Computed values

monoclinic barium magnesium indium selenide Ba2MgIn2Se6 in No. 12 by r²SCAN+rVV10 -> calculated E_gap 1.73 eV
Li4CuGa2SbS8 in P-42m by HSE06 with spin-orbit coupling -> calculated E_gap 1.78 eV
monoclinic scandium hafnium titanium nitride ScHf8TiN12 in No. 12 by DFT-LDA -> calculated E_gap 0.00 eV
MgMnAl2 in P4/nmm by r²SCAN -> calculated E_gap 0.00 eV